First-principles data

formula & space group & method & CIELAB lightness L* & colour parameter a* & b* coordinate in CIELAB colour space & C*$_{ab}$ \\
\hline
Ge2 Rh3 & P$\bar{3}$m1 & r2SCAN & 74 & 3 & -2 & 4 \\
Ag2 Ca1 Ga3 & C2/m & r2SCAN & 84 & 2 & -2 & 3 \\